Calculated properties

hybrid DFT (HSE06) gives Pb3MoO8 (#71) (remark: doubtful: it includes the strain energy of another functional's geometry) an enthalpy of mixing ΔH_mix from the P42/mnm end members PbO2 and MoO2 of -17.44 meV/atom.